Computed values

We ran r²SCAN with the RPA's correction on a neutral Fe-site vacancy in tetragonal Al<sub>4</sub>CoFe<sub>3</sub> in No. 139 and found that its energy of a vacancy of Fe with the RPA's correction is 0.66 eV.